gaseous Zr(NMe2)2 was studied in PBE0-D3(BJ) (remark: a ground state's spin is unsure), where its dipole moment equals 0.84 D, its energy of the highest occupied molecular orbital equals -4.07 eV, its calculated E_gap (HOMO-LUMO) equals 3.02 eV, its zero point energy equals 425.0 kJ/mol, its S° at T = 298 K equals 422 J/(mol K) and its harmonic ν̃ of the most intense IR band equals 2978 cm^-1.
Within r²SCAN+rVV10, a single Mo adatom at an A step (with a square microfacet) of Ir(111) (remark: this method missed its lab check on barriers) is found to have an upper-terrace diffusion barrier (hopping) of 0.587 eV, an Ea for hopping along the step foot of 1.258 eV, an E_hop for descent over the step (from the upper edge) of 0.889 eV, a Schwoebel barrier for hopping over the step edge (descent saddle less terrace saddle) of 0.195 eV, a step-down diffusion barrier via atomic exchange, relative to the upper-edge site of 0.594 eV and an Ehrlich–Schwöbel barrier via atomic exchange (saddle-point energy at the step minus that on the terrace) of -0.101 eV.